Computed values

CoNiZn2 (Cmmm) | r²SCAN | ⟨V_Bader⟩(Co) 12.1 Å^3 | ⟨V_Bader⟩(Ni) 12.0 Å^3 | ⟨V_Bader⟩(Zn) 11.5 Å^3
Y2ScAuO (P4/mmm) | r²SCAN | bulk elastic modulus 105 GPa
MnNi6As (P4/mmm) | r²SCAN | imaginary dielectric function ε2 (interband only) at 0.5 eV 46 | imaginary dielectric function ε2 (interband only) at 0.75 eV 47 | imaginary dielectric function ε2 (interband only) at 1 eV 49 | imaginary dielectric function ε2 (interband only) at 1.25 eV 44 | imaginary dielectric function ε2 (interband only) at 1.5 eV 36 | imaginary dielectric function ε2 (interband only) at 2 eV 29
C8H8Br2 (P21/c) | HSE | theoretical bandgap energy 3.93 eV
K3Na(BO3)2 (P-3m1) | r²SCAN | formation energy -2.02 eV/atom
YMgGa2 (P4/mmm) | r²SCAN | ε′(633 nm) -11 | Im(ε) at 633 nm 38
La4ZrN5 (I4) | r²SCAN | closest Zr–N contact distance 2.06 Å | closest La–N contact distance 2.51 Å
Bi2CdGeO6 (P2_1/c) | r²SCAN | V/N 15.1 A^3/atom
Ti3VZn4 (Pmmm) | r²SCAN | N(EF) 0.47 per eV per atom
Bi25GaO39 (P1) | r2SCAN shifted to the HSE06 gap | long-wavelength limit of the optical refractive index n∞ 2.35 | high-frequency dielectric constant ε∞ 5.51 | refractive index at 589 nm 2.45 | long-wavelength Δn 0.006 | birefringence Δn at 589 nm 0.008 | Abbe number 17
Hf2RhAu6 (C2/m) | r²SCAN | closest Hf–Rh contact distance 2.72 Å | nearest-neighbour Au–Au distance 2.78 Å | closest Hf–Au contact distance 2.83 Å
La4MgAl (C2/m) | r²SCAN | V/N 32.5 A^3/atom